Compound  Symmetry  Functional  Result
YSbSe3  Pnma, No. 62  HSE  theoretical band gap 1.47 eV
barium zinc antimonide (Ba2Zn2Sb3)  C2/m, No. 12  r2SCAN+rVV10, Reuss's bound at 300 K  Reuss bulk modulus at 300 K by r2SCAN 38.9 GPa
copper rhodium telluride (CuRh2Te4)  C2/m, No. 12  r²SCAN  density 8.24 g/cm³; energy above competing phases 49 meV/atom; cohesive energy 3.76 eV/atom; states at Fermi level 0.31 per eV per atom
Gd3As2Te  P-3m1  r²SCAN  free path beyond which half of the heat is carried at 300 K by the Boltzmann equation in r2SCAN 59.7 nm; share of the heat-carrying phonons' scattering that is by four-phonon collisions at 300 K by the Boltzmann equation in r2SCAN 8.7 %
Ho3GaS6  Cmc21  r2SCAN+rVV10  volume 22.2 Å³ per atom
β-vanadium(IV) oxide sulfate  -  r2SCAN+U  theoretical band gap 1.79 eV
Sc2Zn intermetallic  I4/mmm, No. 139  anisotropic Eliashberg theory in r2SCAN  superconducting temperature by anisotropic Eliashberg theory in r2SCAN, with any correction for spin-orbit coupling 0.9 K
Er2GeSi2  Immm, No. 71  r²SCAN  phonon-limited resistivity at 300 K along the best direction in r2SCAN 17.18 μΩ cm
scandium beryllium arsenide (ScBe3As3)  R-3, No. 148  BSE on r2SCAN  linear dichroism of the Be K edge 2.22 Mb; depth of the Be K edge's first peak under the conduction band by the Bethe-Salpeter equation -3.0 eV
zirconium aluminum carbide (ZrAl4C4)  P-3m1, No. 164  GGA-PBEsol  resistivity at 300 K of a square wire 8 nm wide 64.7 μΩ cm
Si2BP  I-42d, No. 122  r2SCANh  energy of formation -0.21 eV per atom
InBrF2  C2/m, No. 12  HSE06+D3  net moment 0.00 μB per atom